Calculated properties

formula & space group & method & states at the Fermi level [per eV per atom] \\
\hline
NiCa3C4 & C2/m, no. 12 & r2SCAN & 0.38 \\
Ga2Zn2Sr3 & C2/m, no. 12 & r2SCAN & 0.65 \\
GaZn2La & Amm2, no. 38 & r2SCAN & 0.34 \\
Ba7Ge6 & Pnma, no. 62 & r2SCAN & 0.59 \\